- (100) HfSi2Zr surface (Amm2): DFT-r2SCAN surface energy 1.89 J/m2
- SnTe2Zr5 (I4/mcm): DFT-r2SCAN logarithmic mean energy of the phonons that couple in r2SCAN 10.4 meV, London penetration depth without defects in r2SCAN 101 nm, coherence length without defects in r2SCAN 19 nm, spread of the superconducting gap over the Fermi surface in r2SCAN 35 %, product of λ and the phonons' mean square energy in r2SCAN 198 meV², thermodynamic critical field at 0 K 125 mT